Calculated properties

| formula | symmetry | case | theory | remark | result | experiment |
|---|---|---|---|---|---|---|
| WNbCrN$_{3}$ (tungsten niobium chromium nitride) | Imm2 | - | MS2 | - | net spin moment 0.46 μB per atom | - |
| Cr$_{2}$NiCAs | Amm2 | - | GGA-PBE | - | length of lattice vector a 7.350 angstrom; lattice constant b 2.926 angstrom; unit-cell parameter c 10.48 angstrom | - |
| defect chalcopyrite HgGa2Te4 | I-4 | - | rSCAN | doubtful: it includes the strain energy of another functional's geometry | E$_{f}$ -0.38 eV atom⁻¹ | - |
| Pb5C3Ge2 | P3m1 | at 0.5 GPa | GGA-PBEsol | - | volume per atom 22.4 Å3/atom | - |
| tungsten triselenide | P4/nmm | - | MS2 | - | volume per atom 35.1 Å3/atom | - |
| MoCo$_{9}$ intermetallic | P$\bar{6}$m2 | - | PET-OMat-S (machine-learned potential) | - | G$_{H}$ 80.90 GPa; Young's modulus (Voigt–Reuss–Hill average) 212.2 GPa; elastic stiffness coefficient c$_{11}$ 297.4 GPa; elastic stiffness coefficient c$_{12}$ 166.4 GPa; elastic stiffness coefficient c$_{13}$ 104.0 GPa; elastic stiffness coefficient c$_{33}$ 344.3 GPa | - |
| Nb$_{3}$TaCo$_{12}$ intermetallic | R$\bar{3}$m | - | SevenNet-0 (machine-learned potential) | - | elastic stiffness coefficient c$_{44}$ 52.90 GPa | - |
| MAX-phase V$_{2}$GaN | - | +2% uniaxial strain along [0001] | GGA-PBEsol | - | volume per atom 11.5 Å3/atom | - |
| HfTaC$_{2}$ (hafnium tantalum carbide) | P4/mmm | at 20 GPa | r2SCAN meta-GGA | - | near-Fermi-level density of states (DOS, window half-width ≈ 0.2 eV) 0.240 states/eV per atom | - |
| GaAl$_{4}$Sb$_{5}$ (gallium aluminum antimonide) | R3m | - | PET-OMat-S (machine-learned potential) | - | elastic stiffness coefficient c$_{44}$ 25.04 GPa; Poisson's ratio (Hill) 0.257; estimated Vickers hardness (empirical correlation) 4.242 GPa; polycrystalline longitudinal elastic wave velocity v$_{l}$ 4.456 km/s; polycrystalline shear wave velocity 2.549 km/s; elastic Debye temperature θ$_{D}$ 270.8 K | - |
| HfTiO4 | Pmn21 | +3% uniaxial strain along [010], other dimensions held | RPBE | - | computed energy gap 3.39 eV | HfTiO4 (orthorhombic, Pbcn): optical gap = 3.42 eV (film, annealed, indirect allowed transition, XPS Hf:Ti 0.38:0.62, optical absorption) |
| Sr2NiTeO6 | I4/m | - | LDA (VWN) | not the ground state | net spin moment 0.20 μB per atom | - |